First-principles data

SrCaCr(PO₄)₂ (space group P1̄) was studied in r2SCAN+U, where its ⟨q_Bader⟩(Sr) equals 1.71 e, its ⟨q_Bader⟩(Ca) equals 1.64 e, its ⟨q_Bader⟩(Cr) equals 1.47 e, its ⟨q_Bader⟩(P) equals 3.86 e and its ⟨q_Bader⟩(O) equals -1.57 e.
Sc₃HfZr₄N₈ (space group R3̄m) was studied in DFT (r2SCAN), where its ⟨q_Bader⟩(Sc) equals 1.79 e, its ⟨q_Bader⟩(Hf) equals 2.17 e, its ⟨q_Bader⟩(Zr) equals 2.03 e and its ⟨q_Bader⟩(N) equals -1.96 e.
Within r2SCAN+rVV10, Tl₃Pb₂SbS₆ (space group C2/m) is found to have a ⟨q_Bader⟩(Tl) of 0.59 e, a ⟨q_Bader⟩(Pb) of 1.05 e, a ⟨q_Bader⟩(Sb) of 1.67 e and a ⟨q_Bader⟩(S) of -0.93 e.
Sr₂LaF₈ (space group Immm) was studied in DFT (r2SCAN), where its ⟨q_Bader⟩(Sr) equals 1.73 e, its ⟨q_Bader⟩(La) equals 2.40 e and its ⟨q_Bader⟩(F) equals -0.73 e.
Within r2SCAN+rVV10, Bi4As3Se (space group Pm) is found to have a ⟨q_Bader⟩(Bi) of 0.67 e, a ⟨q_Bader⟩(As) of -0.65 e and a ⟨q_Bader⟩(Se) of -0.74 e.
Within DFT (r2SCAN), Sc₉S₂ (space group Cmc2₁) is found to have a ⟨q_Bader⟩(Sc) of 0.43 e and a ⟨q_Bader⟩(S) of -1.75 e.
La4MnSi3O13 (space group P63) was studied in r2SCAN+U, where its ⟨q_Bader⟩(La) equals 2.22 e, its ⟨q_Bader⟩(Mn) equals 1.59 e, its ⟨q_Bader⟩(Si) equals 3.30 e and its ⟨q_Bader⟩(O) equals -1.57 e.
Within r2SCAN+rVV10, K₂RuONBr₅ (space group Pnma) is found to have a ⟨q_Bader⟩(K) of 0.87 e, a ⟨q_Bader⟩(Ru) of 1.15 e, a ⟨q_Bader⟩(O) of -0.38 e, a ⟨q_Bader⟩(N) of 0.20 e and a ⟨q_Bader⟩(Br) of -0.54 e.